First-principles data

Within ωB97X-D3(BJ), the bimolecular gas-phase insertion step SiF₂ + Ta(CH₃)₃Cl₂ → Ta(SiF₂CH₃)(CH₃)₂Cl₂ is found to have a Hirshfeld charge on Ta in the product of 0.57 e and a Hirshfeld charge on Si in the product of 0.34 e.